First-principles data

Crystal; Space group; Functional; Result
Tutton salt Tl2Cu(SO4)2·6H2O; -; DFT (r2SCAN); site moments (Cu) 0.75 μB
orthorhombic La4SnSbO; Cmcm; r2SCAN+rVV10; "site moments (Sn) -0.05 μB; site moments (O) 0.03 μB"
rhombohedral Mg2PtGaO6; R3; DFT (r2SCAN); site moments (Pt) 0.26 μB
Cs4Y3NpSe8; R-3m; r2SCAN+rVV10; site moments (Np) 3.73 μB
orthorhombic PaI5Br; Imm2; r2SCAN+rVV10; site moments (Pa) 0.11 μB
monoclinic Pb8MnFe2F24; P2_1/c; r2SCAN+U; "site moments (Mn) -4.18 μB; site moments (Fe) 4.06 μB"
cubic HfFe4Ag; F-43m; DFT (r2SCAN); "site moments (Hf) -0.56 μB; site moments (Fe) 2.62 μB"
orthorhombic TaCrP; Pnma; DFT (r2SCAN); "site moments (Ta) -0.05 μB; site moments (Cr) 1.69 μB"
LuGa; Cmcm; DFT (r2SCAN); site moments (Lu) 0.07 μB
Sc12Ni6Al; Im-3; DFT (r2SCAN); "site moments (Sc) 0.06 μB; site moments (Ni) 0.06 μB"
RbNp2Br7; Cmmm; r2SCAN+rVV10; site moments (Np) 3.76 μB
Rb3CuMn2Br9; P-3m1; r2SCAN+U+rVV10; "site moments (Cu) -0.35 μB; site moments (Mn) 4.45 μB"